With PBE+D3(BJ), we obtain for a two-dimensional structure of InBiSeTe2 an E_form of -0.22 eV atom⁻¹.
Calculations on a two-dimensional structure of BiSbSTe2 with r2SCAN+D3(BJ) (remark: doubtful) yield a CBM depth below vacuum of 4.88 eV.
Calculations on NiPdMnFe (Pmmm, orthorhombic) with MACE-MPA-0 (machine-learned potential) yield a bulk modulus of 150 GPa.
With LDA, we obtain for PtIrW2Mo2Nb2 (P1, triclinic) (4/4 superlattice) a density of states within about 0.4 eV of the Fermi energy of 0.980 states/eV per atom.
Calculations on NaKH2O2 (Pm, monoclinic) with PBE (remark: doubtful) yield a directionally averaged hole effective mass (harmonic mean) of 1.921 mₑ and a highest Gamma-point phonon wavenumber of the calculated cell of 3722 cm^-1.
With LDA, we obtain for a sheet of WSe2 (two layers, turned 180°, Se over W) a binding energy per unit area between the two layers of 0.217 J m-2.
Calculations on W2FeMnSi4 (Pmm2, orthorhombic) (1/1 superlattice) with PBEsol yield a total magnetic moment per atom of 0.21 μ_B/atom.
With PBE, we obtain for BaAsP (P6/mmm, hexagonal) (1/1 superlattice) a ρ_calc of 4.980 g/cc, a nearest-neighbor distance averaged over all atoms of 2.862 Å, a lattice parameter a of 4.494 Å, a lattice parameter c of 9.276 Å, an average distance from As to its 3 nearest neighbors of 2.594 Å and an average distance from P to its 3 nearest neighbors of 2.594 Å.
Calculations on VNbSc2Si4 (Pm, monoclinic) (1/1 superlattice) with optB88-vdW yield a density of states within about 0.4 eV of the Fermi energy of 0.469 states/eV per atom.
With rev-vdW-DF2, we obtain for a sheet of BSb (two layers, parallel, Sb over B) a lattice parameter a of 3.702 Å, a nearest-neighbor distance averaged over all atoms of 2.213 Å, a thickness between the outermost atoms of 3.667 Å and a vertical separation of the two layer centers of 3.105 Å.
Calculations on Cu2NiCo (P3m1, trigonal) with PBE yield a lattice parameter a of 2.515 Å, a lattice parameter c of 8.344 Å, a ρ_calc of 8.890 g/cc, a nearest-neighbor distance averaged over all atoms of 2.485 Å and an average distance from Co to its 12 nearest neighbors of 2.513 Å.
With rev-vdW-DF2, we obtain for ReMoS2TeSe (Pm, monoclinic) (2/2 superlattice) a density of states within about 0.4 eV of the Fermi energy of 0.428 states/eV per atom.
With rSCAN, we obtain for LiCuSb (P63mc) an atomic volume of 18.1 Å³/atom.
With LDA, we obtain for RuNiSi4 (P4/mmm, tetragonal) (1/1 superlattice) a calculated bandgap energy of 0.00 eV.
Calculations on Ga4SbPAs2 (Pc) (2 + 2 superlattice) with PET-OMat-S (machine-learned potential) yield an atomic volume of 24.4 Å³/atom.
With PBE, we obtain for CoFe2Ni (P-6m2, hexagonal) a total magnetic moment per atom of 1.82 μ_B/atom.
Calculations on Bi2SnInCu2Pd2 (P3m1, trigonal) (1/1 superlattice) with PBEsol yield an atomic volume of 20.2 Å³/atom.
Calculations on Cd2EuSbAs (P3m1, trigonal) (1/1 superlattice) with MACE-MPA-0 (machine-learned potential) yield a bulk modulus of 45 GPa.
Calculations on Pd2Co2GeSi3 (Pm, monoclinic) with LDA yield a calculated bandgap energy of 0.00 eV.
With r2SCAN+rVV10, we obtain for a two-dimensional structure of Bi2MnTe4 (bilayer, 0° twist, Te atop Te) a CBM depth below vacuum of 4.02 eV.
Calculations on a sheet of InGaSeTe (two layers, parallel, Se over a hollow) with PBE0@PBE (remark: doubtful) yield a valence band maximum below the vacuum level of 5.51 eV.
With PBE+D3(BJ), we obtain for a two-dimensional structure of tantalum disulphide a lattice parameter a of 3.312 Å, a nearest-neighbor distance averaged over all atoms of 2.472 Å and a thickness between the outermost atoms of 3.135 Å.
Calculations on a sheet of PtSSe (two layers, turned 180°, S over Pt) with r2SCAN (remark: doubtful) yield a valence band maximum below the vacuum level of 5.06 eV.
Calculations on calcite-type AlBO3 (R-3c) with MACE-MPA-0 (machine-learned potential) yield an E_form of -2.87 eV atom⁻¹.
With r2SCAN, we obtain for CuNiInSb (Pm) (1 + 1 superlattice) a density of states within about 0.4 eV of the Fermi energy of 0.417 states/eV per atom.
Calculations on arsenic sulfoiodide (Pnma, orthorhombic) with r2SCAN+D3(BJ) yield a CBM effective mass of 0.27 mₑ.
With rev-vdW-DF2, we obtain for a two-dimensional structure of HgPbTe2 (2L, θ = 0°, Te-over-hollow registry) (remark: doubtful) a valence band maximum below the vacuum level of 5.26 eV.
Calculations on Zn2Al2Ni3Mn (P4mm, tetragonal) (2/2 superlattice) with PBE yield a total magnetic moment per atom of 0.32 μ_B/atom.
With HSEsol, we obtain for a two-dimensional structure of indium(II) selenide (2L, θ = 180°, Se-over-hollow registry) a calculated bandgap energy of 1.63 eV.
With PBE, we obtain for ZnCd3S2TeSe (Pm, monoclinic) (1/1 superlattice) an average distance from Se to its 4 nearest neighbors of 2.654 Å and an average distance from Te to its 4 nearest neighbors of 2.751 Å.
With LDA, we obtain for NiZnSb (F-43m) a calculated bandgap energy of 0.00 eV.
With rev-vdW-DF2, we obtain for a two-dimensional structure of Bi2SeTe2 (parallel bilayer, Te-on-Bi stacking) a lattice parameter a of 4.313 Å, a nearest-neighbor distance averaged over all atoms of 3.036 Å, a thickness between the outermost atoms of 17.88 Å and a vertical separation of the two layer centers of 10.43 Å.